ordered Sn0.2Si0.8 (I-4m2); GFN1-xTB (tight binding); volume 24 Å³ per atom
ZrCr6Ge6 (P6/mmm); PET-OMat-S (machine-learned potential); volume 14 Å³ per atom
Co3Ag2Cu (C2/m); SevenNet-0 (machine-learned potential) (remark: doubtful: it relaxed to a cell whose proportions differ from the given one's by over 8%); volume 13 Å³ per atom
LaLuCu2O4 (P-3m1); r2SCAN meta-GGA; volume 16 Å³ per atom
HfRh4Cu2Si (P4/mmm); r2SCAN meta-GGA; volume 14 Å³ per atom
Ta2Mo4C3 (C2/m), -0.8% biaxial strain in the (001) plane; MACE-MPA-0 (machine-learned potential); volume 13 Å³ per atom
LaVNO (P4/mmm); GGA-PBEsol; volume 14 Å³ per atom
C6H9N3S2 (P2_1), +1.2% biaxial strain in the (001) plane; rVV10; volume 12 Å³ per atom